Crystal, System, Method, Remark, Width (standard deviation) of the distribution of initial-state 1s shifts over indium atoms [eV], "min. In 1s ΔE_B (initial state, vs. mean) [eV]", Maximum initial-state In 1s binding-energy shift relative to the mean over these atoms [eV]
low-density a-InGaZnO4 (ρ = 5.24 g/cm³), "24 In atoms, pristine structure from quench run 3", r²SCAN, not checked against measurements; a learned potential made the glass, 0.42, -0.58, 1.12